1. Be2Si8C9 (P3m1): DFT (r2SCAN) formation energy -0.2 eV/atom
2. In3AlO6 (R-3): DFT (r2SCAN) density 6.57 g/cm³, energy above competing phases 25 meV/atom, cohesive energy 4.96 eV/atom
3. Ta₆InSb (Pm-3), (201) face: DFT (r2SCAN) surface energy 2.2 J/m2
4. CrMn5Al2Si10 (P2): DFT (r2SCAN) magnetic moment 0.0 μB/atom
5. Tc₄C (R-3m): DFT (r2SCAN) volume 12 Å³/atom
6. Cu₂GaAlSe₄ (I-4): DFT (r2SCAN) electronic permittivity by r2SCAN 8.09 [measured: CuAl0.5Ga0.5Se2 (alloy, I-42d): electronic permittivity 6.48 (single crystal, in the basal plane, from reflectivity at 3000-4000 cm-1, infrared reflectivity)]
7. AgCuHgSnTe4 (I-4), temperature: 300: a constant relaxation time in r2SCAN with spin-orbit coupling Seebeck coefficient without doping at 300 K -12 μV/K
8. GaTa3N6 (Cmc21): r2SCANh magnetic moment 0.0 μB/atom
9. Sc2Hf3BP3 (P63/mcm), gap: HSE06, wavelength: 365, period: 100, width: 30, height: 150: PBEsol, with independent particles film's refractive index n at 365 nm 2.79, film's extinction coefficient k at 365 nm 2.23
10. NiScO₃ (P2₁/c): r2SCAN+U bulk modulus 205 GPa
11. Zn₈Al₁₆O₃₁ (R3m): DFT (r2SCAN) density 4.59 g/cm³, energy above competing phases 46 meV/atom, cohesive energy 5.70 eV/atom
12. LiSi₃B₆ (Cmce): DFT (r2SCAN) density 2.35 g/cm³, energy above competing phases 31 meV/atom, cohesive energy 5.42 eV/atom
13. AgGaGeSiP₄ (I-4), (100) face: DFT (r2SCAN) surface energy 0.9 J/m2
14. Mg₂HgCdS₄ (I-42m): hybrid DFT (HSE06) calculated least direct gap 2.59 eV, density 4.21 g/cm³, energy above competing phases 14 meV/atom
15. AgAuGaAlTe₄ (I-4), temperature: 600, bands: hse06, carriers: holes, doping: 19: strained cells' stresses (r2SCAN) longitudinal modulus, as AMSET was given it 76 GPa
16. Ag₂Ni₃Mn₃FePd(AsO₄)₂(PO₄)₄ (C2): r2SCAN+U shear modulus 45 GPa, Young's modulus 120 GPa
17. Sc₂ZrN₃ (Immm): r2SCAN+rVV10 density 5.37 g/cm³, energy above competing phases -1 meV/atom, cohesive energy 7.02 eV/atom, states at Fermi level 0.19 per eV per atom
18. ordered Rb₀.₅K₀.₅Te (Pbam): r2SCAN+rVV10 calculated Kane energy of the transition across the least direct gap 0.00 eV
19. CrTiO₃ (Cc), double counting: following, bands: r2scan, kelvin: 600, wavelength: 633: r2SCAN+DMFT at 600 K with no U on the anions (remark: as a metal, which may be false) gap of the paramagnet in DMFT's optics 0.0 eV, reflectance at 633 nm by DMFT 18 %, absorption coefficient at 633 nm by DMFT 18.3 per μm, weight of the conductivity under 0.5 eV by DMFT, as a share of the bands' 49 %, solar absorptance of a metal's flat surface by DMFT 75 %, daylight transmittance of a metal's 10 nm film by DMFT 72 %
20. zinc carbodiimide (I-4m2): r2SCAN+rVV10 density 3.41 g/cm³, energy above competing phases 5 meV/atom, cohesive energy 4.90 eV/atom
21. Ti₃Ta₂Ge₃ (P6₃/mcm): DFT (r2SCAN) shear modulus 67 GPa, Young's modulus 175 GPa
22. CaTaNF₄ (C2/c): r2SCANh volume 15 Å³/atom
23. Rb₂TeS₂ (Cmc2₁), (001) face: r2SCAN+rVV10 surface energy 0.3 J/m2
24. Pd₂TiO₆ (P4₂/mnm): hybrid DFT (HSE06) calculated least direct gap 1.73 eV
25. Pb₂FeOsO₆ (I4mm): hybrid DFT (HSE06) magnetic moment 0.2 μB/atom
26. ferrous aluminate (I4₁/amd), temperature: 300: Boltzmann equation in r2SCAN+U mean width of the phonons, as a share of their frequency, at 300 K by the Boltzmann equation in r2SCAN+U 1.31 %, share of the lattice thermal conductivity that is tunnelling between modes at 300 K by the Boltzmann equation in r2SCAN+U 4.22 %
27. Li6LaAs3 (R-3m), temperature: 900, bands: hse06, carriers: electrons, doping: 19: strained cells' levels (r2SCAN, without spin-orbit coupling) electrons' deformation potential 2.6 eV
28. Li₂CaSn₂Te₄ (R3m): r2SCAN, on the structure from r2SCANh, of the electrons alone, at long wavelengths refractive index in r2SCAN 3.487, birefringence in r2SCAN 0.736
29. Ti3BeB5 (Amm2), temperature: 300: PET-OMAD, anharmonic (SCPH), static frequency at 300 K, on a structure that the potential relaxed and DFT didn't static frequency of the lowest optical mode at Γ at 300 K by SCPH in a learned potential 249 cm⁻¹
30. BiRh3S6 (P-31c): hybrid DFT (HSE06) calculated band gap 1.2 eV
31. Al₁₁O₁₅N (P1): r2SCAN+rVV10 volume 9 Å³/atom
32. Al₄GeSiTe₂ (Cm): r2SCAN+rVV10 shear modulus 22 GPa, Young's modulus 54 GPa